formula & symmetry & method & formation energy per atom [eV per atom] \\
\hline
ScGeNbO$_6$ & Pnc2, no. 30 & r²SCAN & -2.79 \\